formula  space group  system  theory  S at carrier concentration 1e+18 cm⁻³ and T = 900 K [μV/K]  S at carrier concentration 1e+19 cm⁻³ and T = 900 K [μV/K]  S at carrier concentration 1e+20 cm⁻³ and T = 900 K [μV/K]  S at carrier concentration 1e+21 cm⁻³ and T = 900 K [μV/K]
BaTiGeO₅  C2/c  p-type carriers  r2SCAN with spin–orbit coupling  874  675  477  279